Formula	Space group	Theory	Result	lab value
hexagonal BaIrO3 (barium iridate)	P6_3mc	DFT-HSE06	computed band gap in the presence of spin-orbit coupling 0.00 eV	BaIrO3 (9R, C2/m): optical gap = 0.15 eV (single crystal, approximate, gap opening below the 180 K magnetic transition)
orthorhombic ZrFeB4	Pbam	DFT-r2SCAN	average QTAIM charge of Zr 1.87 e; average QTAIM charge of Fe 0.44 e; average QTAIM charge of B -0.58 e	-
orthorhombic Ca3Fe2Sn7	Cmmm	DFT-r2SCAN	N(E_F) with SOC 0.52 per eV per atom	-
tetragonal BaIn2Al2	P4/nmm	DFT-r2SCAN	⟨V_Bader⟩(Ba) 28.3 Å3; ⟨V_Bader⟩(In) 32.0 Å3; ⟨V_Bader⟩(Al) 20.5 Å3	-
YbFe5P3	Pnma	DFT-r2SCAN	⟨V_Bader⟩(Yb) 13.7 Å3; ⟨V_Bader⟩(Fe) 11.0 Å3; ⟨V_Bader⟩(P) 16.7 Å3	-
tetragonal NiZn4	I4/m	DFT-r2SCAN	ε_2^inter(0.5 eV) 68; ε_2^inter(0.75 eV) 55; ε_2^inter(1 eV) 41; ε_2^inter(1.25 eV) 31; ε_2^inter(1.5 eV) 25; ε_2^inter(2 eV) 26	-
monoclinic Na2YIrO6	P2_1/c	DFT-r2SCAN	D(E_F) 0.44 per eV per atom	-
PrCuGe2	Cmcm	DFT-r2SCAN	400–700 nm absorption cross section per volume of a sphere in water in the small-particle limit 15 μm²/μm³; 700–1350 nm absorption cross section per volume of a sphere in water in the small-particle limit 4.2 μm²/μm³	-
tetragonal MnFeRh4Ga2	P4/mmm	DFT-r2SCAN	400–700 nm absorption cross section per volume of a sphere in water in the small-particle limit 11 μm²/μm³; 700–1350 nm absorption cross section per volume of a sphere in water in the small-particle limit 4.1 μm²/μm³	-
tetragonal Mg4Pd15Cu	P4/mmm	DFT-r2SCAN	palladium 4d occupation number per atom 9.4; centre of gravity of the occupied Pd 4d states with respect to the Fermi energy -2.59 eV; copper 3d occupation number per atom 9.8; centre of gravity of the occupied Cu 3d states with respect to the Fermi energy -2.17 eV	-
orthorhombic V4RuRh3	Pmc2_1	DFT-r2SCAN	enthalpy of formation -0.41 eV/atom	-
CePt2Zn	P63/mmc	DFT-r2SCAN	magnitude of the spin contribution to the cerium magnetic moment in the presence of SOC 0.61 μB	-